crystal & space group & method & magnetic moment [μB/atom] \\
\hline
HfCo$_{2}$Si$_{2}$ & I4/mmm, tetragonal & r2SCAN & 0.00 \\